Compound & Space group & Theory & Lowest zone-center optical phonon frequency (negative if imaginary) [cm⁻¹] \\
\hline
Pd9AlIn2 & Immm, No. 71 & r²SCAN & 64.51 \\
Ga2TeSe & R3m, No. 160 & PBEsol+D3 & 48.85 \\